{"compound": "NaTl2PaS4", "space_group": "P2/m", "method": "r²SCAN+rVV10", "average Bader volume of Na [Å³]": 9.0, "average Bader volume of Tl [Å³]": 29.8, "average Bader volume of Pa [Å³]": 19.0, "average Bader volume of S [Å³]": 29.9}
{"compound": "YSc6Mg", "space_group": "P-6m2", "method": "r2SCAN meta-GGA", "number of electrons in occupied 4d states per Y atom": 2.4, "centre of gravity of the occupied Y 4d states with respect to the Fermi energy [eV]": -1.05, "number of electrons in occupied 3d states per Sc atom": 1.9, "centre of gravity of the occupied Sc 3d states with respect to the Fermi energy [eV]": -0.84}
{"compound": "LaRh3Ge2", "space_group": "Imma", "method": "r2SCAN meta-GGA", "absorptive part ε2 of the interband dielectric function averaged from 800 to 2500 nm": 38}
{"compound": "Rb6U2Mo4O21", "space_group": "P-1", "method": "r2SCAN meta-GGA", "number of electrons in occupied 4p states per Rb atom": 6.0, "occupied Rb 4p band center relative to the valence band maximum [eV]": -8.70, "number of electrons in occupied 6d states per U atom": 1.7, "occupied U 6d band center relative to the valence band maximum [eV]": -3.23, "number of electrons in occupied 5f states per U atom": 2.6, "occupied U 5f band center relative to the valence band maximum [eV]": -1.70}
{"compound": "NbV3(PO4)6", "space_group": "P1", "method": "r²SCAN+U", "electron band mass [m_e]": 27.00}
{"compound": "SrPd3Al2", "space_group": "P6/mmm", "method": "r2SCAN meta-GGA", "Sr 4d projected DOS at the Fermi level (states/eV per Sr atom)": 0.17, "Pd 4d projected DOS at the Fermi level (states/eV per Pd atom)": 0.096, "Al 3p projected DOS at the Fermi level (states/eV per Al atom)": 0.28}
{"compound": "BaCu3In2", "space_group": "Cmcm", "method": "r2SCAN meta-GGA", "number of electrons in occupied 5p states per Ba atom": 6.0, "centre of gravity of the occupied Ba 5p states with respect to the Fermi energy [eV]": -13.77, "number of electrons in occupied 3d states per Cu atom": 9.8, "centre of gravity of the occupied Cu 3d states with respect to the Fermi energy [eV]": -2.95, "number of electrons in occupied 5s states per In atom": 1.3, "centre of gravity of the occupied In 5s states with respect to the Fermi energy [eV]": -5.77}
{"compound": "Rb2ZnPdF6", "space_group": "Fm-3m", "method": "r²SCAN shifted to the HSE06 gap", "static refractive index n(0)": 1.61, "electronic dielectric constant": 2.60, "589 nm refractive index": 1.64, "Abbe value": 25, "photon energy at which the direct absorption coefficient reaches 1 μm⁻¹ [eV]": 3.73, "calculated absorption onset energy minus bandgap [eV]": 0.44}
{"compound": "Rh3Si7", "space_group": "Im-3m", "method": "r2SCAN meta-GGA", "average QTAIM charge of Rh [e]": -1.43, "average QTAIM charge of Si [e]": 0.61}
{"compound": "Ba2Pd7Al12", "space_group": "P-6", "method": "r2SCAN meta-GGA", "shortest Pd–Al bond length [Å]": 2.50, "shortest Ba–Al bond length [Å]": 3.30, "shortest Ba–Pd bond length [Å]": 3.34}
{"compound": "TiPt2", "space_group": "Immm", "method": "r2SCAN meta-GGA", "C11 [GPa]": 321, "C12 [GPa]": 214, "C13 [GPa]": 140, "C22 [GPa]": 320, "C23 [GPa]": 222, "C33 [GPa]": 332}
{"compound": "Ba3MnTi2O9", "space_group": "P-3m1", "method": "r²SCAN+U shifted to the HSE06 gap", "photon energy at which the direct absorption coefficient reaches 1 μm⁻¹ [eV]": 3.09, "calculated absorption onset energy minus bandgap [eV]": 0.19, "photon energy at which the direct absorption coefficient reaches 10 μm⁻¹ [eV]": 3.23, "589 nm absorption coefficient due to k-conserving transitions [per μm]": 0.00, "ideal solar cell efficiency for a 0.5 μm thick absorber with direct absorption only [%]": 3.4}
{"compound": "ScGa2", "space_group": "Imma", "method": "r2SCAN meta-GGA", "Sc-site Vzz [×10²¹ V/m²]": -0.91, "asymmetry parameter of the electric field gradient at Sc": 0.06, "modulus of the scandium nuclear quadrupole coupling e²Qq/h [MHz]": 4.82, "highest nuclear quadrupole resonance frequency of scandium [MHz]": 1.03, "Ga-site Vzz [×10²¹ V/m²]": 4.57, "asymmetry parameter of the electric field gradient at Ga": 0.03}
{"compound": "ScZr2Zn", "space_group": "Cm", "method": "r2SCAN meta-GGA", "lightness in the CIE L*a*b* color space": 80, "redness (a*)": 0.00, "CIELAB yellow-blue coordinate b*": 1, "C*": 1}
{"compound": "CrFeCoNi", "space_group": "Pm", "method": "r2SCAN meta-GGA", "closest Co–Co contact distance [Å]": 2.45, "shortest Cr–Co bond length [Å]": 2.46, "shortest Fe–Co bond length [Å]": 2.48, "closest Ni–Ni contact distance [Å]": 2.48}
{"compound": "SrYSi2", "space_group": "Amm2", "method": "r2SCAN meta-GGA", "plasma frequency [eV]": 2.28, "rms band velocity at the Fermi level [×10⁵ m/s]": 3.31, "electrical resistivity times electron MFP [×10⁻¹⁶ Ω m²]": 35.6, "smallest intraband plasma frequency [eV]": 1.04, "largest principal plasma frequency [eV]": 3.64, "resistivity scaling figure of merit ρλ for the best axis [×10⁻¹⁶ Ω m²]": 14.9}
{"compound": "SnSe2", "space_group": "R-3m", "method": "r²SCAN+rVV10 shifted to the HSE06 gap", "refractive index at 589 nm (E ⊥ c)": 3.33, "refractive index nc at 589 nm": 3.17, "experimental value": "SnSe2 (P-3m1): refractive index = 3.26 (in the basal plane), refractive index = 2.88 (along c)"}
{"compound": "Ca3Sn2O7", "space_group": "Cmc21", "method": "r2SCAN meta-GGA", "electron band mass [m_e]": 0.46}
{"compound": "Mg5Cu3", "space_group": "P4/mmm", "method": "r2SCAN meta-GGA", "calculated band gap [eV]": 0.00}
{"compound": "HfZr4Rh", "space_group": "C2/m", "method": "r2SCAN meta-GGA", "ρλ along the worst axis [×10⁻¹⁶ Ω m²]": 29.4}
{"compound": "SnP4O12", "space_group": "C2/c", "method": "r2SCAN meta-GGA", "shortest P–O bond length [Å]": 1.45, "shortest Sn–O bond length [Å]": 2.00}
{"compound": "EuCr(PO4)2", "space_group": "C2/c", "method": "r²SCAN+U", "plasma frequency [eV]": 0.55, "rms band velocity at the Fermi level [×10⁵ m/s]": 0.51, "electrical resistivity times electron MFP [×10⁻¹⁶ Ω m²]": 109, "smallest intraband plasma frequency [eV]": 0.23, "largest principal plasma frequency [eV]": 0.69, "resistivity scaling figure of merit ρλ for the best axis [×10⁻¹⁶ Ω m²]": 75.8}
{"compound": "Ti5MnRh6", "space_group": "P2/m", "method": "r2SCAN meta-GGA", "DOS at the Fermi level [per eV per atom]": 0.75}
{"compound": "CaPd7As2", "space_group": "I4/mmm", "method": "r2SCAN meta-GGA", "C11 [GPa]": 171, "C12 [GPa]": 116, "C13 [GPa]": 102, "C33 [GPa]": 183, "C44 [GPa]": 44.4, "C66 [GPa]": 27.6}
{"compound": "RhSi4", "space_group": "P3121", "method": "r2SCAN meta-GGA", "E_f [eV/atom]": -0.23}
{"compound": "Li3TbDy2S6", "space_group": "C2/m", "method": "r2SCAN meta-GGA", "me*[010] [m_e]": 0.44, "electron m* (∥ a) [m_e]": 0.44, "out-of-plane (⊥ ab) electron effective mass m* [m_e]": 0.55}
{"compound": "Ag3HS2", "space_group": "R-3m", "method": "r2SCAN meta-GGA", "energy separation between the two highest valence bands [eV]": 0.00}
{"compound": "Ti6BBi2", "space_group": "P-62m", "method": "r2SCAN meta-GGA", "modulus of elasticity in shear [GPa]": 68.1, "E-modulus [GPa]": 171, "Poisson's ratio (μ)": 0.26, "volumetric mass density [g/cc]": 7.55, "bulk modulus [GPa]": 117, "universal anisotropy": 0.09}
{"compound": "Sn3GeSe4", "space_group": "Pm", "method": "r²SCAN+rVV10", "number of electrons in occupied 5s states per Sn atom": 1.8, "occupied Sn 5s band center relative to the valence band maximum [eV]": -5.92, "number of electrons in occupied 5p states per Sn atom": 1.9, "number of electrons in occupied 4s states per Ge atom": 1.8, "occupied Ge 4s band center relative to the valence band maximum [eV]": -7.17, "number of electrons in occupied 4p states per Ge atom": 2.0}
{"compound": "CaGe3", "space_group": "I4/mmm", "method": "r2SCAN meta-GGA", "DOS at the Fermi level [per eV per atom]": 0.37}
{"compound": "Am5As2O10Cl", "space_group": "C2/m", "method": "r2SCAN meta-GGA", "abs(m_spin) on Am (SOC) [μ_B]": 5.23}
{"compound": "Ta3SiTe6", "space_group": "Pnma", "method": "r²SCAN+rVV10", "Ta 5d projected DOS at the Fermi level (states/eV per Ta atom)": 0.85, "Si 3p projected DOS at the Fermi level (states/eV per Si atom)": 0.031, "Te 5s projected DOS at the Fermi level (states/eV per Te atom)": 0.010, "Te 5p projected DOS at the Fermi level (states/eV per Te atom)": 0.15}